Simulation summary

| Compound | Symmetry | Case | Method | Remark | Result |
|---|---|---|---|---|---|
| Si | Fd-3m | recoiling Si atom, bonded to 4 Si, 144-atom cell at 0 K, kicked along [0.69 1 -0.38], 54° from pointing at a bonded neighbour, on a line that passes 1.2 Å from the Si atom 4.3 Å ahead, one trajectory after a recoil of 11.9 eV | r2SCAN molecular dynamics | - | distance of the struck atom from its site (at 3.75 fs) 0.34 Å; distance of the struck atom from its site (at 5.03 fs) 0.45 Å; distance of the struck atom from its site (at 7.67 fs) 0.67 Å; distance of the struck atom from its site (at 11.87 fs) 1.00 Å; distance of the struck atom from its site (at 16.39 fs) 1.33 Å; distance of the struck atom from its site (at 24.54 fs) 1.88 Å |
| GaAs | F-43m | primary knock-on arsenic atom, primary knock-on atom with 4 bonds to Ga, given 27.1 eV of kinetic energy roughly 3° from [110], 33° from head-on with a bonded neighbor, aimed 0.2 Å wide of the As atom 4.0 Å ahead, one 144-atom simulation at 0 K | r2SCAN molecular dynamics | - | distance of the struck atom from its site (at 5.37 fs) 0.45 Å; distance of the struck atom from its site (at 8.15 fs) 0.67 Å; distance of the struck atom from its site (at 12.56 fs) 1.00 Å; distance of the struck atom from its site (at 19.21 fs) 1.43 Å; distance of the struck atom from its site (at 26.37 fs) 1.85 Å; distance of the struck atom from its site (at 40.45 fs) 2.55 Å |
| MgO | Fm-3m | primary knock-on magnesium atom, struck atom bonded to 6 O, 97.2 eV transferred, single event, 184 atoms per cell, 0 K, initial momentum along [-0.1 0.11 -1], 8° off the direction to a bonded atom, O lying 2.1 Å downrange at a lateral offset of 0.3 Å | r2SCAN molecular dynamics | - | distance of the struck atom from its site (at 384.77 fs) 4.50 Å |
| Si3N4 | - | recoiling N atom, β-Si3N4 structure, off the threefold axes, bonded to 3 Si, 182-atom cell at 0 K, kicked along [0.21 -0.78 0.57 1], 27° from pointing at a bonded neighbour, on a line that passes 0.8 Å from the Si atom 1.5 Å ahead, one trajectory after a recoil of 24.8 eV | r2SCAN molecular dynamics | - | distance of the struck atom from its site (at 25.95 fs) 2.20 Å; distance of the struck atom from its site (at 39.89 fs) 2.43 Å; distance of the struck atom from its site (at 60.31 fs) 2.38 Å; distance of the struck atom from its site (at 87.08 fs) 2.68 Å; distance of the struck atom from its site (at 130.41 fs) 2.94 Å; distance of the struck atom from its site (at 194.42 fs) 2.70 Å |
| C | Fd-3m | primary knock-on carbon atom, PKA bonded to 4 C, 184-atom supercell, T = 0 K, recoil about 3° off [110] and 37° from the direction to a bonded neighbor, impact parameter 0.1 Å with the C atom 2.5 Å ahead, single trajectory at a PKA energy of 61.6 eV | r2SCAN molecular dynamics | - | distance of the struck atom from its site (at 24.48 fs) 3.55 Å; distance of the struck atom from its site (at 35.74 fs) 3.77 Å; distance of the struck atom from its site (at 54.3 fs) 4.01 Å; distance of the struck atom from its site (at 81.19 fs) 4.14 Å; distance of the struck atom from its site (at 121.4 fs) 3.67 Å; distance of the struck atom from its site (at 180.97 fs) 3.84 Å |
| ordered Si0.5Ge0.5 | F-43m | primary knock-on silicon atom, primary knock-on atom with 4 bonds to Ge, given 20.6 eV of kinetic energy roughly 3° from [110], 38° from head-on with a bonded neighbor, aimed 0.2 Å wide of the Si atom 3.9 Å ahead, one 144-atom simulation at 0 K | r2SCAN molecular dynamics | - | distance of the struck atom from its site (at 36.79 fs) 3.24 Å; distance of the struck atom from its site (at 55.46 fs) 4.50 Å; distance of the struck atom from its site (at 82.93 fs) 5.54 Å; distance of the struck atom from its site (at 124.53 fs) 4.53 Å; distance of the struck atom from its site (at 187.96 fs) 4.90 Å; distance of the struck atom from its site (at 275.71 fs) 6.44 Å |
| SiC | P63mc | primary knock-on silicon atom, 4H, one of the symmetry-inequivalent sites, CN = 4 (C), 192-atom box, 0 K, E_PKA = 24.8 eV, directed away from a NN ~3° off the bond line, 69° to the closest NN direction, 69° to c, impact parameter b = 1.6 Å for C at 3.2 Å downrange, single run | r2SCAN molecular dynamics | - | distance of the struck atom from its site (at 3.45 fs) 0.44 Å; distance of the struck atom from its site (at 5.18 fs) 0.66 Å; distance of the struck atom from its site (at 7.87 fs) 0.98 Å; distance of the struck atom from its site (at 11.68 fs) 1.39 Å; distance of the struck atom from its site (at 17.05 fs) 1.87 Å; distance of the struck atom from its site (at 25.52 fs) 2.40 Å |
| HfO2 | - | primary knock-on oxygen atom, monoclinic baddeleyite structure, axes a < b < c, β = 99°, bonded to 4 Hf, 192-atom cell at 0 K, kicked along [0.17 -1 0.28], 30° from pointing at a bonded neighbour, on a line that passes 1.1 Å from the Hf atom 1.9 Å ahead, one trajectory after a recoil of 35.7 eV | r2SCAN molecular dynamics | - | distance of the struck atom from its site (at 2.71 fs) 0.55 Å; distance of the struck atom from its site (at 3.81 fs) 0.76 Å; distance of the struck atom from its site (at 5.53 fs) 1.05 Å; distance of the struck atom from its site (at 8.27 fs) 1.35 Å; distance of the struck atom from its site (at 12.26 fs) 1.71 Å; distance of the struck atom from its site (at 19.14 fs) 2.33 Å |
| AlN | P63mc | primary knock-on nitrogen atom, WZ, PKA coordinated by 4 Al, 192 atoms, 0 K, [0.45 -1 0.55 0.56] recoil, 32° to a PKA→bonded neighbor vector, impact parameter b = 1.0 Å for Al 1.6 Å downrange, single run, E_PKA = 22.6 eV | r2SCAN molecular dynamics | - | distance of the struck atom from its site (at 293.5 fs) 3.73 Å |
| Ge | Fd-3m | primary knock-on germanium atom, struck atom bonded to 4 Ge, 13.1 eV transferred, single event, 144 atoms per cell, 0 K, initial momentum along [-1 -0.48 0.9], 16° off the direction to a bonded atom, Ge lying 2.4 Å downrange at a lateral offset of 0.7 Å | r2SCAN molecular dynamics | - | distance of the struck atom from its site (at 6.87 fs) 0.40 Å; distance of the struck atom from its site (at 8.87 fs) 0.51 Å; distance of the struck atom from its site (at 13.22 fs) 0.73 Å; distance of the struck atom from its site (at 18.67 fs) 0.93 Å; distance of the struck atom from its site (at 28.16 fs) 1.09 Å; distance of the struck atom from its site (at 40.74 fs) 1.19 Å |
| SiO2 | - | primary knock-on oxygen atom, α-quartz phase, one run, 17.2 eV primary knock-on atom with 2 bonds to Si, 180 atoms, T = 0 K, initial velocity along [1 -0.75 -0.25 0.2] at 66° to one of its bond vectors, aimed 1.4 Å off the O atom 3.0 Å ahead | r2SCAN molecular dynamics | may be off, as a trajectory didn't conserve energy well | distance of the struck atom from its site (at 3.14 fs) 0.45 Å; distance of the struck atom from its site (at 3.95 fs) 0.56 Å; distance of the struck atom from its site (at 5.58 fs) 0.78 Å; distance of the struck atom from its site (at 8.15 fs) 1.12 Å; distance of the struck atom from its site (at 13.05 fs) 1.66 Å; distance of the struck atom from its site (at 19.73 fs) 2.20 Å |
| Al2O3 | - | primary knock-on oxygen atom, corundum structure, PKA coordinated by 4 Al, 190-atom supercell, T = 0 K, recoil direction about 3° from [-1010] and 48° from the direction to a bonded neighbor, impact parameter 0.1 Å with the O atom 2.5 Å ahead, single trajectory at a PKA energy of 22.6 eV | r2SCAN molecular dynamics | - | distance of the struck atom from its site (at 27.65 fs) 1.99 Å; distance of the struck atom from its site (at 41.48 fs) 2.04 Å; distance of the struck atom from its site (at 64.08 fs) 2.06 Å; distance of the struck atom from its site (at 93.27 fs) 2.13 Å; distance of the struck atom from its site (at 141.24 fs) 2.14 Å; distance of the struck atom from its site (at 208.74 fs) 2.43 Å |
| WS2 | - | primary knock-on sulfur atom, 2H polytype, bonded to 3 W, 150-atom cell at 0 K, at r2SCAN+rVV10's lattice, kicked about 3° off the line of one of its bonds, away from that neighbour, 98° from pointing at a bonded neighbour, 133° from the c axis, on a line that passes 0.3 Å from the S atom 4.8 Å ahead, one trajectory after a recoil of 9.95 eV | r2SCAN molecular dynamics | - | distance of the struck atom from its site (at 40.23 fs) 2.19 Å; distance of the struck atom from its site (at 60.65 fs) 2.72 Å; distance of the struck atom from its site (at 87.19 fs) 3.02 Å; distance of the struck atom from its site (at 134.95 fs) 3.62 Å; distance of the struck atom from its site (at 198.59 fs) 4.67 Å; distance of the struck atom from its site (at 294.13 fs) 4.54 Å |